| Crystal | Space group | Functional | Result |
|---|---|---|---|
| ScTiTaNbCN₃ | P3m1, #156 | r2SCAN meta-GGA | enthalpy of formation -1.57 eV per atom |
| TlZrF₆ | Fm-3m, #225 | r2SCAN meta-GGA | maximum local magnetic moment 0.25 μB; μ_0M_s 0.00 T; energetic preference for ferromagnetism over the lowest-lying alternative ordering -27.3 meV per magnetic atom |